RhRu3Sb9Te3 (R3) by r2SCAN => mass density 7.70 g/cm³
Al2Cd2Te5 (12-3) surface (C2) by r²SCAN+rVV10 => surface formation energy 0.48 J/m^2